AgCu2Sn in Pm (+3.6% uniaxial strain along [001]) was studied in PET-OMAD-S (machine-learned potential), where its energy difference ΔE with respect to the unstrained lattice equals 3.321 meV per atom and its uniaxial stress (+ tensile, − compressive) equals 1.860 GPa.